Calculated properties

At the GGA-PBEsol level, silver on the zinc site in ScZnAlO4 [R3m] (1 in 4) shows a total magnetic moment per cell of 0.999 μ_B and a largest atomic spin magnetic moment of 0.372 μ_B. At the PW91 level, a neutral lead vacancy defect (site 2 of 3) in Pb5S4Te [C2/m] (30-atom cell) (remark: doubtful) shows a total magnetic moment per cell of 0.436 μ_B and a largest atomic spin magnetic moment of 0.041 μ_B. At the GGA-PBE level, a neutral lithium interstitial defect in B2 cesium bromide (32-atom cell) shows a total magnetic moment per cell of 0.935 μ_B and a largest atomic spin magnetic moment of 0.254 μ_B. At the r²SCAN level, nitrogen on the oxygen site (next to 2 Al and 2 Y) in yttrium orthoaluminate [R32] (4.17% N) shows a total magnetic moment per cell of 1 μ_B and a largest atomic spin magnetic moment of 0.591 μ_B. At the GGA-PBE level, a neutral zinc vacancy defect in CdZnS2 [R3m] (28-atom cell) (remark: doubtful) shows a total magnetic moment per cell of 0.359 μ_B and a largest atomic spin magnetic moment of 0.034 μ_B. At the GGA-PBEsol level, In substituting for Cd in Mg3CdS4 [R3m] (under -1.5% of biaxial strain in the (111) plane, 1 in 4) (remark: doubtful) shows a total magnetic moment per cell of 0.924 μ_B. According to GGA-PBEsol, cobalt on the lithium site in LiAgCl2 [R-3m] (1 in 7) has a total magnetic moment per cell of 2 μ_B and a largest atomic spin magnetic moment of 1.925 μ_B. According to HSEsol, bismuth on the tellurium site in manganese ditelluride [Pa-3] (12.5% Bi) has a total magnetic moment per cell of 15.13 μ_B and a largest atomic spin magnetic moment of 4.238 μ_B. At the LDA level, Ta substituting for Mo in CaMoO4 [I41/a] (25% Ta) shows a total magnetic moment per cell of 1 μ_B and a largest atomic spin magnetic moment of 0.115 μ_B. According to rVV10, aluminum on the molybdenum site (site 4 of 4) in Mo2S2SeTe [P3m1] (1 in 12) (remark: doubtful: the moment doesn't fit the electron count, so bands are partly filled on this k-mesh) has a total magnetic moment per cell of 0.769 μ_B and a largest atomic spin magnetic moment of 0.193 μ_B. At the PBEsol+D3 level, germanium on the gallium site in a sheet of InGaSSe (1 in 9) (remark: doubtful) shows a total magnetic moment per cell of 0.500 μ_B and a largest atomic spin magnetic moment of 0.097 μ_B. At the GGA-PBEsol level, a neutral N vacancy (site 2 of 4) in Ge2SiN4 [Cc] (28-atom cell) shows a total magnetic moment per cell of 1 μ_B and a largest atomic spin magnetic moment of 0.147 μ_B.